Calculations on FeCo4Al3 (P4/mmm) (on the lattice of FeCo4Ga3) with DFT-r2SCAN yield a magnetic moment of 0.7 μB per atom.

With HSEsol, we obtain for Sn2CGe (P63mc) (biaxial ε∥ = -3.6%, (10-10) plane) (remark: without LO-TO splitting) a highest zone-center phonon of 606 cm⁻¹.